| compound | space group | experiment | functional | remark | result |
|---|---|---|---|---|---|
| ordered VReS0.5Te3.5 | P3m1 | - | r2SCAN+rVV10 | - | average volume per atom 25 Å³/atom |
| Mn3IrRhSe8 | Cm | - | HSE06 | not the ground state | maximum site-projected spin moment 4.488 μB |
| MnNiS2 | P-4m2 | - | r2SCAN+rVV10 | doubtful: a missing or small moment may come from starting with too little spin, or none | ΔH_f -0.5 eV atom⁻¹ |
| tetragonal Y2Ge2O7 | - | refractive index = 1.84 | PBEsol | - | lowest Γ-point phonon frequency excluding acoustic modes (imaginary reported as negative) 63.62 1/cm; average electronic part of the relative permittivity 3.798; isotropically averaged refractive index n(λ → ∞) 1.949; double refraction (n_e − n_o) -0.012 |